{"compound": "Al₇As₄P₃", "space_group": "C2", "system": "under biaxial strain of +2% in the (001) plane, other dimensions fixed", "method": "PBE", "hole effective mass (harmonic mean over directions) [m_0]": 0.269, "E_strain [meV atom⁻¹]": 9.216, "mean in-plane stress σ_∥ (positive = tensile) [GPa]": 3.224}
{"compound": "Ca₂FeO₆Te", "space_group": "Fm3̄m", "method": "PBEsol", "theoretical density [g/cm³]": 4.859, "average nearest-neighbor distance [Å]": 2.135, "cell parameter a [Å]": 7.892, "average of the 12 shortest interatomic distances from the Ca site [Å]": 2.790}
{"compound": "AsNb₃P₂", "space_group": "C2", "method": "optB88-vdW", "volume [Å³/atom]": 16.9}
{"compound": "gallium telluride", "system": "isolated sheet, both in-plane lattice constants changed by +2%", "method": "r2SCAN", "E_vac − E_VBM [eV]": 5.45}